WC gives MnCuGa₂ (space group P4/mmm) a calculated E_g of 0.00 eV.
AM05 predicts that 2H-SrNiO₃ (biaxial ε_∥ = +1.6%, (112̄0) plane) has an atomic volume of 12.0 Å³ per atom.
rev-vdW-DF2 predicts that Ba₂TeSeS₂ (space group Pm) has a calculated E_g^dir of 0.423 eV.
HSE06 gives Au₂Se (space group P3̄m1) a calculated E_g of 0.00 eV.
PBEsol gives CoPd₂ (space group Immm) (biaxial ε_∥ = +0.75%, (001) plane) an atomic volume of 13.5 Å³ per atom.
r2SCAN gives MgCd₂Hg₂S₅ (space group R3m) (P = 8 GPa) a harmonic average of the effective mass of holes over crystal directions of 0.322 mₑ.
mBEEF gives Y₄CGa₂ (space group I4/mmm) a ΔH_f of -0.56 eV atom⁻¹.
HSE06 gives AgAuCdSiS₄ (space group I4̄) an atomic volume of 22.2 Å³ per atom.
MACE-MPA-0 (machine-learned potential) predicts that Hf3PdSi3 (space group C2/m) has an atomic volume of 16.8 Å³ per atom.
AM05 predicts that Hf₂Co₂Cu (space group P4/mbm) has a ΔH_f of -0.27 eV atom⁻¹.
SCAN gives CaPt₂GaSn (space group P4/nmm) a ΔH_f of -0.94 eV atom⁻¹.
HSE06 predicts that Cs₂KGaF₆ (space group Fm3̄m) (+2% uniaxial deformation along [001]) has a calculated E_g^dir of 8.418 eV, a strain energy E_s of 0.978 meV/atom and a uniaxial normal stress (compression negative) of 0.991 GPa.
SevenNet-l3i5 (machine-learned potential) gives Sc2Fe2CoAl (space group C2/m) an atomic volume of 14.6 Å³ per atom.
HSE06 gives α-Zn2V2O7 (space group C2/c) (on the lattice of Ni2V2O7) a calculated E_g^dir of 4.114 eV and a harmonic average of the effective mass of holes over crystal directions of 1.960 mₑ.
HSE06 gives HgSnSeTe (space group P6₃mc) (remark: doubtful: it includes the strain energy of another functional's geometry) a ΔH_f of -0.18 eV atom⁻¹.
M11-L predicts that HfTaGe (space group P4/nmm) (at 7.5 GPa) has a density of states N(E) averaged over approximately E_F ± 0.2 eV of 0.337 states/eV per atom.
LDA predicts that TiB (space group Pnma) (biaxial ε_∥ = +2.4%, (010) plane) has a density of states N(E) averaged over approximately E_F ± 0.2 eV of 0.551 states/eV per atom.
r2SCAN gives Sr₂Fe₃O₅ (space group Cmmm) (alternating spin-up and spin-down (100) planes) a mass per unit volume of 5.102 g/cm³ and an avg. NN distance r_NN of 2.102 Å.
r2SCAN gives Sr4PSbICl (space group P-1) (P-1 order) an atomic volume of 36.0 Å³ per atom.
PBEsol+DMFT gives FeIr₃ (space group Pm3̄m) (biaxial ε_∥ = +1.5%, (111) plane) a calculated E_g of 0.00 eV.
r2SCAN predicts that In₂GaP₂As (space group Cm) has a unit-cell edge length a of 13.65 Å, a unit-cell edge length b of 4.100 Å, a lattice parameter c of 5.837 Å, a mass per unit volume of 4.900 g/cm³, an avg. NN distance r_NN of 2.450 Å and a lattice angle β of the conventional cell of 115.2 deg.
HSE12s gives Sr₂CaGa₂As₄ (space group C2/m) (biaxial ε_∥ = -3.6%, (001) plane) a calculated E_g of 0.43 eV.
LDA gives layered perovskite Sr₂TiO₄ (biaxial ε_∥ = +0.5%, (001) plane) (remark: doubtful) an average electron effective mass of 0.59 mₑ.
r²SCAN+D3(BJ) predicts that C₄H₁₂F₄O₂Se₂Sn₂ (space group P1̄) (P = 1 GPa) (remark: without LO-TO splitting) has a highest Γ-point phonon frequency of 3186 cm-1.
PBEsol predicts that SrCaFeGeO₆ (space group F4̄3m) has an optical reflectance for 589 nm light of 38.12 %, an index of refraction at 589 nm of 1.959, a k at 589 nm of 1.977, an index of refraction at 193 nm of 2.085 and a k at 193 nm of 0.672.
mTASK predicts that Ni₃Ge₄ (space group C2/m) has a density of states N(E) averaged over approximately E_F ± 0.2 eV of 0.359 states/eV per atom.
r2SCAN gives Sr2PtAuGa12 (space group I4/mmm) a ΔH_f of -0.48 eV atom⁻¹.
PET-OMat-S (machine-learned potential) gives Mo2Ag2CuAl3 (space group P4mm) a ΔH_f of 0.12 eV atom⁻¹.
HSE06 gives KFeO6Br (space group P312) (at 5 GPa) a net spin moment of 0.22 μB per atom.
PBEsol gives Al₅PAs₃Sb (space group C2) (50% unlike-species pairs, C2 ordering) an atomic volume of 23.5 Å³ per atom.
Hartree-Fock gives NiGeO₃ (space group R32) (75% unlike-species pairs, R32 ordering) a largest atomic spin magnetic moment of 1.890 μ_B.
PBEsol predicts that Ca₂NCl (space group R3̄m) has a calculated E_g of 2.24 eV.